Simulation summary

* monoclinic FePd2Pt2 (space group Cm): EAM (force field) volume 14.0 Å³/atom
* tetragonal InPt4Sr2Zn3 (space group P-4m2), neutral antisite indium on the strontium sublattice, 30-atom cell: DFT-r2SCAN density of states within about 0.4 eV of the Fermi level 0.332 states/eV per atom
* cubic Rh3Ti (space group Pm-3m), hafnium substitutional on titanium, 1 in 8: DFT-PBEsol substitution energy -0.26 eV
* cubic Co2CuTa (space group Fm-3m): r2SCAN-L density of states within about 0.4 eV of the Fermi level 0.492 states/eV per atom
* Sn2GeSi (space group Cm), neutral Ge-on-Si antisite (site 1 of 3), 24-atom cell: HSE03 (remark: doubtful: the average over energy may be far from the value at the Fermi level itself, and can even change the other way) density of states within about 0.4 eV of the Fermi level 0.028 states/eV per atom
* (110) NaCl-type tin arsenide surface, 8.1 Å film: r2SCAN+rVV10 work function 4.98 eV
* monoclinic O8SiTi3 (space group P2/m), aluminum substitutional on silicon, 1 in 4: DFT-HSE06 computed widest gap near the Fermi level 2.986 eV, computed gap between filled and empty levels 0.000 eV
* monoclinic LaO6Sr2Ta (space group P21/c): DFT-HSE06 computed widest gap near the Fermi level 5.319 eV, computed gap between filled and empty levels 5.319 eV
* (100) tetragonal Mo6Ta surface (space group I4/mmm), 7.9 Å film: HISS density of states within about 0.2 eV of the Fermi level 0.735 states/eV per atom
* monoclinic Pt2SSe2Te (space group Cm), nitrogen substitutional on sulfur (site 1 of 2), 1 in 6: r2SCAN+D3(BJ) density of states within about 0.4 eV of the Fermi level 0.198 states/eV per atom
* monoclinic C3Mo2Nb2 (space group C2/m), hafnium substitutional on niobium, 1 in 8: MS-B86bl density of states within about 0.4 eV of the Fermi level 0.389 states/eV per atom
* wurtzite magnesium telluride, vanadium substitutional on magnesium, 1 in 18: DFT-PBEsol net spin moment of the cell 3 μB, largest spin moment on one atom 2.582 μB